First-principles data

Q: What does HSE06 on r2SCAN geometries give for an O atom (bonded to 1 In and 2 Ga; 3.22 Å from the defect) (the lower in coupling of 2 such) at interstitial H (charge -1; as H on metal; nearest metals Zn at 1.7 Å, In at 1.9 Å, Ga at 2.9 Å, In at 3.1 Å and Ga at 3.5 Å) in amorphous InGaZnO4 (cooled at 270 K/ps) (remark: such values missed their lab check; a learned potential made the glass; usually not the lowest form at this charge; includes a lasting rearrangement of the glass)?
A: The ¹⁷O quadrupolar coupling constant C_Q is 4.75 MHz.